Computed values

| Crystal | Space group | Functional | Result |
|---|---|---|---|
| Ca3TeSeS | Imm2 | HSEsol | calculated E_gap 2.33 eV |
| LiCd5InS7 | Pm | HSEsol | calculated minimum direct energy gap 2.03 eV; calculated E_g (with SOC) 2.02 eV; crystallographic density D_x 4.55 g cm⁻³; decomposition energy (negative if stable) 51 meV per atom |
| La5Se5S2 | C2/m | PBEsol | shear modulus of elasticity 27 GPa; modulus of elasticity 72 GPa |
| AgCu2TaTe2S2 | P222 | DD-r2SCANH with spin-orbit coupling | DD-r²SCANH E_g(min. direct) − E_g(fundamental) 0.28 eV |